First-principles data

With DFT-r2SCAN, we obtain for AlGa2Ti3 (space group No. 15) an electrons per atom (filled shells, Al 3p) of 2.3 and a band centre from the Fermi level (filled shells, Al 3p) of -2.87 eV.
With r2SCAN+rVV10, we obtain for K3Np3PbS8 (space group No. 166) a plasma frequency of 0.54 eV, a rms Fermi velocity of 1.04 ×10⁵ m/s, a resistivity times mean free path of 191 ×10⁻¹⁶ Ω m², a lowest plasma frequency of 0.05 eV, a highest plasma frequency of 0.66 eV and a resistivity times mean free path along best axis of 128 ×10⁻¹⁶ Ω m².
With r2SCAN+U, we obtain for AlCrF6Rb (space group No. 74) an electron density of states mass of 2.8 m_e, an effective density of conduction states at 300 K of 1.2e+20 per cm³, a distance to the next conduction band of its spin of 0.46 eV, a distance to the conduction bottom of the other spin of 1.04 eV, a hole density of states mass of 21 m_e and an effective density of valence states at 300 K of 2.3e+21 per cm³.
Calculations on C4H9CuNO3 (space group No. 14) with r2SCAN+rVV10 shifted to the HSE06 gap yield a refractive index at long wavelengths of 1.64, an electronic permittivity of 2.70, a refractive index at 589 nm of 1.66, a birefringence at long wavelengths of 0.044, a birefringence at 589 nm of 0.049 and a Abbe number of 38.
With r2SCAN+rVV10, we obtain for C14H14N2O (space group No. 2) a field gradient Vzz (O) of -13.4 ×10²¹ V/m², a field gradient's asymmetry (O) of 0.40, a quadrupole coupling size (O) of 8.32 MHz and a highest NQR line (O) of 2.42 MHz.
With DFT-r2SCAN, we obtain for NaAgMoO4 (space group Pnma) an elastic constant (C11) of 74.1 GPa, an elastic constant (C12) of 31.9 GPa, an elastic constant (C13) of 32.9 GPa, an elastic constant (C22) of 106 GPa, an elastic constant (C23) of 40.8 GPa and an elastic constant (C33) of 70.5 GPa.
Calculations on AuNiPdPt (space group No. 99) with DFT-r2SCAN yield an interband ε2 (0.5 eV) of 96, an interband ε2 (0.75 eV) of 54, an interband ε2 (1 eV) of 41, an interband ε2 (1.25 eV) of 32, an interband ε2 (1.5 eV) of 28 and an interband ε2 (2 eV) of 19.
Calculations on C2H6N8O3 (space group No. 2) with r2SCAN+rVV10 yield a mean Bader charge (C) of 1.66 e, a mean Bader charge (H) of 0.49 e, a mean Bader charge (O) of -0.52 e and a mean Bader charge (N) of -0.59 e.
Calculations on CrGeRh2 (space group No. 225) with DFT-r2SCAN yield an interband ε2 (0.5 eV) of 57, an interband ε2 (0.75 eV) of 38, an interband ε2 (1 eV) of 23, an interband ε2 (1.25 eV) of 18, an interband ε2 (1.5 eV) of 16 and an interband ε2 (2 eV) of 18.
Calculations on MnV2S4 (space group C2/m) with DFT-r2SCAN yield a gap slope with pressure of -8.2 meV/GPa, a theoretical gap slope with log volume of 0.60 eV, a theoretical least direct gap slope with log volume of 0.71 eV, a log moment slope with log volume of 0.49 and a hydrostatic bulk modulus of 73.7 GPa.
With DFT-r2SCAN, we obtain for F6PdRbSr (space group No. 74) a mean electron mass of 3.70 electron masses.
With DFT-r2SCAN, we obtain for ScCoRuAl (space group F-43m) a unscreened plasma energy of free electrons of 3.48 eV, a lowest plasmon of 15.53 eV, a plasmonic quality −ε1/ε2 at 633 nm of 0.16, a sunlight absorbed by an opaque piece of 45 %, a daylight through a 10 nm film of 32 % and a mean interband ε2 from 800 to 2500 nm of 36.
With DFT-r2SCAN, we obtain for AgCuZn (space group No. 44) an interband ε2 (3 eV) of 4.3 and an interband ε2 (5 eV) of 4.0.
With r2SCAN+rVV10, we obtain for C12H12Br2CdN2 (space group No. 15) a shear modulus of 7.0 GPa, a Young's modulus of 18.5 GPa, a Poisson ratio of 0.32, a density of 2.36 g/cm³, a hydrostatic bulk modulus of 16.1 GPa and a universal anisotropy index of 2.8.
With r2SCAN+rVV10, we obtain for Ge4Te2SeS (space group Fmm2) a states at the Fermi level of 0.004 per eV per atom.
Calculations on K2Pu2ZrSe6 (space group C2/m) with r2SCAN+rVV10 yield a field gradient Vzz (K) of -1.26 ×10²¹ V/m², a field gradient's asymmetry (K) of 0.14, a quadrupole coupling size (K) of 1.84 MHz, a highest NQR line (K) of 0.925 MHz, a field gradient Vzz (Zr) of 0.95 ×10²¹ V/m² and a field gradient's asymmetry (Zr) of 0.83.
Calculations on LaScTe2 (space group R3m) with r2SCAN+rVV10 yield an elastic constant (C11) of 95.1 GPa, an elastic constant (C12) of 36.6 GPa, an elastic constant (C13) of 52.1 GPa, an elastic constant (C33) of 97.2 GPa, an elastic constant (C44) of 53.5 GPa and an elastic constant (C14) of -8.0 GPa.
Calculations on CuTaZr (space group No. 129) with DFT-r2SCAN yield an interband ε2 (3 eV) of 18 and an interband ε2 (5 eV) of 12.
Calculations on C8H9BrO2 (space group Pnma) with r2SCAN+rVV10 yield a field gradient Vzz (O) of 17.4 ×10²¹ V/m², a field gradient's asymmetry (O) of 0.67, a quadrupole coupling size (O) of 10.8 MHz, a highest NQR line (O) of 3.00 MHz, a field gradient Vzz (Br) of 73.1 ×10²¹ V/m² and a field gradient's asymmetry (Br) of 0.05.
Calculations on La2MgZn2 (space group No. 65) with DFT-r2SCAN yield a states at the Fermi level of 0.98 per eV per atom.
Calculations on MgSiZn (space group No. 216) with DFT-r2SCAN yield an interband ε2 (3 eV) of 68 and an interband ε2 (5 eV) of 5.5.
Calculations on Mo3Nb2 (space group No. 139) with DFT-r2SCAN yield a states at the Fermi level per eV per atom of its element (Nb 4d) of 0.37 and a states at the Fermi level per eV per atom of its element (Mo 4d) of 0.46.
With r2SCAN shifted to the HSE06 gap, we obtain for O4SbSc (space group No. 109) an onset of direct absorption at 1 per μm of 3.92 eV, a theoretical onset above band gap of 0.88 eV, an onset of direct absorption at 10 per μm of 5.18 eV, a direct absorption at 589 nm of 0.00 per μm and an efficiency of an ideal solar cell 0.5 μm thick by direct absorption of 0.7 %.
Calculations on AuI6V (space group No. 12) with r2SCAN+U+rVV10 yield a states at the Fermi level of 0.43 per eV per atom.